DFT results

Task: estimate the HSE result for a Si atom (bonded to 1 H at 1.46 Å, 1 O at 1.66 Å and 2 Si at 2.37 to 2.38 Å; bonded to the added H; 2.6 Å into the Si from the interface) at a regular Si-Si bond with added H and Cl (charge 0; 1.0 Å into the Si from the interface) in a stack of SiO2 on Si(001) (model 2) (remark: one small model of the interface).
Answer: IAO-derived net atomic charge q(Si) in the ground state 0.68 e

Task: estimate the HSE result for a Si atom (bonded to 3 C at 1.81 to 1.83 Å; 0.0 Å from the defect's centre; 1.0 Å into the 4H-SiC from the interface at the Si face (0001) of 4H-SiC) at a Si dangling bond (backed by three C) (charge +1; 1.0 Å into the 4H-SiC from the interface at the Si face (0001) of 4H-SiC) in a stack of SiO2 on the polar faces of 4H-SiC (model 3) (remark: one small model of the interface).
Answer: IAO-derived net atomic charge q(Si) in the ground state 1.17 e

Task: estimate the HSE result for a Si atom (bonded to 1 H at 1.47 Å and 3 O at 1.61 to 1.64 Å; 3.6 Å into the amorphous SiO2 from the interface) in a stack of SiO2 on Si0.75Ge0.25(001) strained to Si (remark: one small model of the interface; the alloy is an ordered stand-in).
Answer: IAO-derived net atomic charge q(Si) in the ground state 1.59 e

Q: What does HSE give for a Si atom (bonded to 3 O at 1.70 to 1.75 Å and 1 Hf at 2.90 Å; 1.4 Å from the defect's centre; 0.6 Å into the amorphous SiO2 from the interface) at an O vacancy (charge -1; spin moment 1 μB; 0.2 Å into the monoclinic HfO2 from the interface) in a stack of monoclinic HfO$_2$(001)/amorphous SiO$_2$ stack (remark: one small model of the interface)?
A: The IAO-derived net atomic charge q(Si) in the ground state is 0.96 e.

Q: What does HSE give for a Si atom (bonded to 4 Si at 2.35 to 2.40 Å; 1.6 Å into the Si from the Si/SiO2 interface at the channel's upper face) in a stack of HfO2/nitrided SiO2 on Si(001) (remark: one small model of the interface)?
A: The IAO-derived net atomic charge q(Si) in the ground state is -0.15 e.